Computed values

According to r2SCAN meta-GGA, CsTl2I3 (P-3m1) has an average volume per atom of 48.4 Å³ per atom.

When Cu3AsSe4 (I-42m) at ambient pressure is measured, the band gap is 0.88 eV (298 K). According to r2SCAN meta-GGA, Cu3AsSe4 (P-43m) (at a pressure of 1.5 GPa) has a computed energy gap of 0.00 eV.

According to r2SCAN meta-GGA, Ta2Nb2S7Se (P3m1) has a D(E) averaged from about 0.4 eV below to about 0.4 eV above EF of 0.497 states/eV per atom.

According to DFT (PBEsol), Sr4PbTeSe4 (I4/m) has a highest phonon frequency at q = 0 for the cell used in the calculation of 150.8 cm⁻¹, a ΔE_mix vs. I4/m Sr4PbSe5 and I4/m Sr4PbTe5 of 7.907 meV per atom and a direction-averaged hole mass mh (harmonic mean) of 0.212 m_0.

According to MACE-MPA-0 (machine-learned potential), Ga2GeTe4 (C2/m) has a formation energy from the elements of -0.22 eV per atom.

According to r2SCAN+D3(BJ), 2H-NbS2 (P63/mmc) (ε_[11-20] = +2%, uniaxial) has an average volume per atom of 19.4 Å³ per atom.

According to DFT (PBEsol), Si3Sn (Pm-3m) (remark: doubtful) has a D(E) averaged from about 0.2 eV below to about 0.2 eV above EF of 0.385 states/eV per atom.

At the r2SCAN+D3(BJ) level, W2P3 (P63/mmc) shows a formation energy from the elements of -0.16 eV per atom.

According to HISS, Ba3SrTa2O9 (P-3m1) (+1.2% equibiaxial strain in (10-10)) has a computed Eg^dir of 5.870 eV, a strain-induced change in total energy of 2.601 meV per atom and an average in-plane stress (tensile positive) of 2.222 GPa.

In the lab, ZrO2 (P42/nmc) shows a static permittivity of 26 (tetragonal, ceramic, 298 K, at 100 kHz). At the r2SCAN meta-GGA level, ZrO2 (P42/nmc) (remark: doubtful: two programs disagree under PBEsol) shows a static relative permittivity of 55.8.

According to DFT-LDA, Ca6Te2S3Se (C2) has an average volume per atom of 24.9 Å³ per atom.

According to r2SCAN meta-GGA, GaAl2As3 (P3m1) (+1% equibiaxial strain in (10-10)) has a lowest q = 0 optical phonon frequency ν_opt (minus sign if imaginary) of 65.79 cm⁻¹, a lattice thermal conductivity (κxx + κyy + κzz)/3 at 300 K of 44.11 W m⁻¹ K⁻¹, a κph(300 K) perpendicular to the c axis of 48.66 W m⁻¹ K⁻¹, a lattice thermal conductivity parallel to c (300 K) of 35.01 W m⁻¹ K⁻¹ and a Tr(κL)/3 at 300 K with zero isotopic mass variance of 44.73 W m⁻¹ K⁻¹.